Task: estimate the r²SCAN+U result for monoclinic Mo9O26 (space group P2/c).
Answer: calculated band gap Eg 0.32 eV

Task: estimate the r²SCAN result for fcc iron monohydride.
Answer: calculated band gap Eg 0.00 eV

Q: What does HSE give for AlBO2 (space group Pmmn)?
A: The calculated band gap Eg is 2.59 eV.

Task: estimate the r²SCAN result for SrCaMoO5 (space group P21/c).
Answer: calculated band gap Eg 3.07 eV

Q: What does r²SCAN+rVV10 give for the platinum selenide PtSe (space group P42/mmc) (non-spin-polarized)?
A: The calculated band gap Eg is 0.20 eV.

Task: estimate the r²SCAN result for Ir4Si3 (space group P-3m1).
Answer: calculated band gap Eg 0.00 eV

Q: What does r²SCAN give for the yttrium silicide Y3Si (space group Pnma)?
A: The calculated band gap Eg is 0.00 eV.

Task: estimate the r²SCAN result for the Ti-W-Sn compound TiWSn4 (space group F222).
Answer: calculated band gap Eg 0.00 eV